We ran r2SCAN meta-GGA on HfTi2C3 [P-3m1] and found that its total magnetic moment per atom is 0.0 Bohr magnetons per atom. We ran r2SCAN meta-GGA on LaGeAsO6 [P-6c2] and found that its total magnetic moment per atom is 0.0 Bohr magnetons per atom. We ran HSE06+D3 on (NO)(PF6) [Cm] and found that its total magnetic moment per atom is 0.0 Bohr magnetons per atom. We ran PBE0 on ErReO5 [I-4] (remark: 4f moments left out) and found that its total magnetic moment per atom is 0.0 Bohr magnetons per atom. When CsK8Br [P4/nmm] is calculated with optB86b-vdW, the total magnetic moment per atom is 0.0 Bohr magnetons per atom. We ran HSE06 hybrid DFT on Ca2SiTeO7 [Imma] and found that its total magnetic moment per atom is 0.0 Bohr magnetons per atom. When CsKAs [P4/mbm] is calculated with r2SCAN+rVV10, the total magnetic moment per atom is 0.0 Bohr magnetons per atom. When LiYMg2Cd4Te8 [P-3m1] is calculated with HSEsol, the total magnetic moment per atom is 0.0 Bohr magnetons per atom. We ran r2SCAN meta-GGA on AgGa2AsS2 [I-4m2] and found that its total magnetic moment per atom is 0.0 Bohr magnetons per atom. When YPtSb [F-43m] is calculated with r2SCAN meta-GGA, the total magnetic moment per atom is 0.0 Bohr magnetons per atom. We ran r2SCAN meta-GGA on LuPd3Se4 [Pm-3n] and found that its total magnetic moment per atom is 0.0 Bohr magnetons per atom. We ran r2SCANh on Ag3Sn2Ge3P6 [I-43m] and found that its total magnetic moment per atom is 0.0 Bohr magnetons per atom.